First-principles data

[r2SCAN] tetragonal cesium ruthenium platinum phosphide CsRuPt3P2 (I4/mmm): spin polarisation of the current, negative for the minority spin = 0.0 %, lowest plasma frequency of any direction = 0.63 eV, highest plasma frequency of any direction = 3.68 eV, resistivity times mean free path = 22.3 10⁻¹⁶ Ω m², resistivity times mean free path, along the best axis = 15.2 10⁻¹⁶ Ω m², resistivity times mean free path, along the worst axis = 293.1 10⁻¹⁶ Ω m²